Compound & Space group & Method & min. optical phonon freq. at Γ (imag. as negative) [1/cm] \\
\hline
Ag5Sn & R32 & DFT-LDA & 73.05 \\